First-principles data

Compound & Case & Method & Remark & Energy relative to the wurtzite film [meV per formula unit] \\
\hline
planar-constrained hexagonal h-Al0.67Sc0.33N with 16.7% of the cations replaced by La & epitaxial constraint: wurtzite-phase (0001), biaxial strain +3%, single quasirandom configuration, Al24Sc16La8N48 & LDA & not checked against measurements & 109.2 \\
layered hexagonal (held flat) AlN with Sc on 50% of the cation sites & clamped to the wurtzite phase's (0001) plane at +1% biaxial strain, one quasi-random Al24Sc24N48 cell & r²SCAN & not checked against measurements & 59.9 \\
planar-constrained hexagonal h-GaN with 25% of the cations replaced by Sc & epitaxial constraint: wurtzite-phase (0001), biaxial strain 0%, single quasirandom configuration, Ga36Sc12N48 & HSE06 on r²SCAN+rVV10 geometries & not checked against measurements & 392.2 \\
planar-constrained hexagonal h-GaN with 8.33% of the cations replaced by B & epitaxial constraint: wurtzite-phase (0001), biaxial strain +3%, single quasirandom configuration, Ga44B4N48 & HSE06 on r²SCAN+rVV10 geometries & not checked against measurements & 386.3 \\
planar-constrained hexagonal h-AlN with 33.3% of the cations replaced by Lu & epitaxial constraint: wurtzite-phase (0001), biaxial strain 0%, single quasirandom configuration, Al32Lu16N48 & r²SCAN+rVV10 & not checked against measurements & 317.8 \\
planar-constrained hexagonal h-GaN with 50% of the cations replaced by Sc & epitaxial constraint: wurtzite-phase (0001), biaxial strain -2%, single quasirandom configuration, Ga24Sc24N48 & HSE06 on r²SCAN+rVV10 geometries & not checked against measurements & 303.8 \\
planar-constrained hexagonal h-GaN with 33.3% of the cations replaced by In & epitaxial constraint: wurtzite-phase (0001), biaxial strain 0%, single quasirandom configuration, Ga32In16N48 & r²SCAN & not checked against measurements & 509.2 \\
planar-constrained hexagonal h-Al0.75Sc0.25N with 16.7% of the cations replaced by Y & epitaxial constraint: wurtzite-phase (0001), biaxial strain 0%, single quasirandom configuration, Al28Sc12Y8N48 & r²SCAN & not checked against measurements & 246.4 \\